Simulation summary

| Crystal | Space group | System | Functional | Remark | Result |
|---|---|---|---|---|---|
| monoclinic HfO$_{2}$ | P2$_{1}$/c, no. 14 | tin–lanthanum complex (Sn$_{\mathrm{Hf}}$–La$_{\mathrm{Hf}}$), lowest-energy structure taken separately for each charge | HSE06 hybrid DFT | the supercell may bias an open shell's anisotropy; not checked against measurements | change in defect formation energy at -1.5% volumetric strain under hydrostatic deformation, charge state 0 284 meV; change in defect formation energy at +1.5% volumetric strain under hydrostatic deformation, charge state 0 -305 meV; ΔE$_{form}$ (-2% biaxial strain, (001) plane, q = 0) 373 meV; ΔE$_{form}$ (+2% biaxial strain, (001) plane, q = 0) -410 meV; formation energy change ΔE$_{form}$ of the defect in charge state 0 (uniaxial stress ∥ [100], -1% strain) 56 meV; formation energy change ΔE$_{form}$ of the defect in charge state 0 (uniaxial stress ∥ [100], +1% strain) -67 meV |
| fcc Co | - | substitutional hafnium (Hf$_{\mathrm{Co}}$) | RPBE | this method missed its lab check | ΔE^f (hydrostatic, ΔV/V$_{0}$ = -1.5%) 170 meV; ΔE^f (hydrostatic, ΔV/V$_{0}$ = +1.5%) -163 meV; ΔE$_{f}$ at -2% biaxial strain in the (111) plane 337 meV; ΔE$_{f}$ at +2% biaxial strain in the (111) plane -306 meV; formation energy change ΔE$_{form}$ (uniaxial stress ∥ [100], -1% strain) 30 meV; formation energy change ΔE$_{form}$ (uniaxial stress ∥ [100], +1% strain) -30 meV |
| zinc blende AsGa | F$\bar{4}$3m, no. 216 | rhodium interstitial (Rh$_{\mathrm{i}}$), lowest-energy structure taken separately for each charge | HSE06 hybrid DFT | - | change in defect formation energy at -1.5% volumetric strain under hydrostatic deformation, charge state 0 66 meV; change in defect formation energy at +1.5% volumetric strain under hydrostatic deformation, charge state 0 -62 meV; strain-induced change in formation energy of the defect in charge state 0, most favourable orientation, (001) biaxial strain of -2% -40 meV; strain-induced change in formation energy of the defect in charge state 0, most favourable orientation, (001) biaxial strain of +2% -172 meV; formation enthalpy change of the defect in charge state 0 with uniaxial loading along [110] to -1% strain, preferred orientation -18 meV; formation enthalpy change of the defect in charge state 0 with uniaxial loading along [110] to +1% strain, preferred orientation -41 meV |
| beta-Ga$_{2}$O$_{3}$ | C2/m, no. 12 | vacancy–calcium complex (V$_{\mathrm{Ga}}$–Ca$_{\mathrm{Ga}}$), lowest-energy structure taken separately for each charge | HSE06 hybrid DFT | the supercell may bias an open shell's anisotropy; not checked against measurements | change in defect formation energy at -1.5% volumetric strain under hydrostatic deformation, charge state -1, Fermi level at the VBM 190 meV; change in defect formation energy at +1.5% volumetric strain under hydrostatic deformation, charge state -1, Fermi level at the VBM -215 meV; ΔE$_{form}$ (-2% biaxial strain, (001) plane, q = -1, E$_{F}$ at VBM) 527 meV; ΔE$_{form}$ (+2% biaxial strain, (001) plane, q = -1, E$_{F}$ at VBM) -798 meV; formation energy change ΔE$_{form}$ at the VBM for defect charge -1 (uniaxial stress ∥ [100], -1% strain) 98 meV; formation energy change ΔE$_{form}$ at the VBM for defect charge -1 (uniaxial stress ∥ [100], +1% strain) -112 meV |